Within DFT-HSE06, Y6Al2SiS14 (space group P3) is found to have a computed min. direct gap of 3.59 eV and a bandgap calculated with spin–orbit coupling (SOC) of 3.39 eV.
Within DFT-HSE06, InScBr4 (space group C2/m) is found to have a computed min. direct gap of 2.36 eV and a bandgap calculated with spin–orbit coupling (SOC) of 2.30 eV.
PbGe(PO4)2 (space group C2/m) was studied in DFT-HSE06, where its computed min. direct gap equals 6.21 eV, its bandgap calculated with spin–orbit coupling (SOC) equals 5.50 eV and its computed smallest same-k valence-to-conduction gap with SOC equals 5.59 eV.
C12H10O4S2 (space group P-1) was studied in DFT-HSE06, where its computed min. direct gap equals 2.82 eV and its bandgap calculated with spin–orbit coupling (SOC) equals 2.78 eV.
Within DFT-HSE06, IrNbSe4 (space group Pmn21) is found to have a computed min. direct gap of 0.56 eV, a bandgap calculated with spin–orbit coupling (SOC) of 0.44 eV and a computed smallest same-k valence-to-conduction gap with SOC of 0.44 eV.
Within DFT-HSE06, HgCuPbO4 (space group Imma) is found to have a computed min. direct gap of 0.87 eV.
Within r2SCAN+rVV10, Ce2LaRb3Se6 (space group C2/m) is found to have a computed min. direct gap of 1.06 eV.
Ag2SiO3 (space group P212121) was studied in DFT-HSE06, where its computed min. direct gap equals 2.02 eV and its bandgap calculated with spin–orbit coupling (SOC) equals 2.00 eV.
YCl2F (space group Immm) was studied in DFT-HSE06, where its computed min. direct gap equals 5.86 eV and its bandgap calculated with spin–orbit coupling (SOC) equals 5.68 eV.
Within DFT-HSE06, Mn2Tl3Cl2F5 (space group I4/mmm) is found to have a computed min. direct gap of 4.09 eV and a bandgap calculated with spin–orbit coupling (SOC) of 3.80 eV.
Within DFT-HSE06, K3TlF4 (space group I4/mmm) is found to have a computed min. direct gap of 5.38 eV, a bandgap calculated with spin–orbit coupling (SOC) of 4.67 eV and a computed smallest same-k valence-to-conduction gap with SOC of 4.67 eV.
Within DFT-HSE06, C12H12NaO12Y (space group C2221) is found to have a computed min. direct gap of 3.77 eV and a bandgap calculated with spin–orbit coupling (SOC) of 3.77 eV.
Within DFT-HSE06, AmPuRa2O6 (space group Fm-3m) is found to have a computed min. direct gap of 1.33 eV.
C-type GaP3O9 (space group Cc) was studied in DFT-HSE06, where its computed min. direct gap equals 7.29 eV and its bandgap calculated with spin–orbit coupling (SOC) equals 7.29 eV.
Within DFT-HSE06, YIn(PO4)2 (space group I-4m2) is found to have a computed min. direct gap of 5.29 eV and a bandgap calculated with spin–orbit coupling (SOC) of 5.29 eV.
BeZnSe2 (space group P-4m2) was studied in DFT-HSE06, where its computed min. direct gap equals 3.51 eV, its bandgap calculated with spin–orbit coupling (SOC) equals 3.36 eV and its computed smallest same-k valence-to-conduction gap with SOC equals 3.36 eV.
NaTlHfF6 (space group P-31c) was studied in DFT-HSE06, where its computed min. direct gap equals 6.70 eV, its bandgap calculated with spin–orbit coupling (SOC) equals 6.45 eV and its computed smallest same-k valence-to-conduction gap with SOC equals 6.45 eV.
CaYbCN2Br2 (space group Cm) was studied in DFT-HSE06, where its computed min. direct gap equals 3.14 eV, its bandgap calculated with spin–orbit coupling (SOC) equals 2.47 eV and its computed smallest same-k valence-to-conduction gap with SOC equals 2.51 eV.
LaC2BrO6 (space group C2/c) was studied in DFT-HSE06, where its computed min. direct gap equals 5.01 eV and its bandgap calculated with spin–orbit coupling (SOC) equals 4.93 eV.
VRa2Cl6 (space group P21/c) was studied in DFT-HSE06, where its computed min. direct gap equals 3.89 eV and its bandgap calculated with spin–orbit coupling (SOC) equals 3.77 eV.
ordered Cs0.5K0.5C (space group Pnma) was studied in DFT-HSE06, where its computed min. direct gap equals 4.76 eV and its bandgap calculated with spin–orbit coupling (SOC) equals 4.74 eV.
RuCrCuO6 (space group P-31c) was studied in DFT-HSE06, where its computed min. direct gap equals 0.46 eV.
Within DFT-HSE06, KWF5 (space group C2/c) is found to have a computed min. direct gap of 2.60 eV.
RhScCa2O6 (space group P21/c) was studied in DFT-HSE06, where its computed min. direct gap equals 1.08 eV.
UPb2S4 (space group Pbam) was studied in DFT-HSE06, where its computed min. direct gap equals 1.93 eV.
NiFeP2O8 (space group P21/m) was studied in r2SCAN+U, where its computed min. direct gap equals 0.33 eV.
ScSmGe2O7 (space group C2) was studied in DFT-HSE06 (remark: 4f levels left out), where its computed min. direct gap equals 5.78 eV.
V4CoNiO12 (space group P1) was studied in r2SCAN+U, where its computed min. direct gap equals 2.44 eV.
PdAg2LiCl6 (space group P1) was studied in DFT-HSE06, where its computed min. direct gap equals 1.74 eV.
Within DFT-HSE06, In2CaTe4 (space group Cccm) is found to have a computed min. direct gap of 1.82 eV, a bandgap calculated with spin–orbit coupling (SOC) of 1.34 eV and a computed smallest same-k valence-to-conduction gap with SOC of 1.72 eV.
NaAc4AuO8 (space group Cmmm) was studied in DFT-r2SCAN, where its computed min. direct gap equals 2.23 eV and its bandgap calculated with spin–orbit coupling (SOC) equals 2.17 eV.
Within DFT-HSE06, Nb2Cu3K3Se8 (space group C2/c) is found to have a computed min. direct gap of 2.54 eV and a bandgap calculated with spin–orbit coupling (SOC) of 2.42 eV.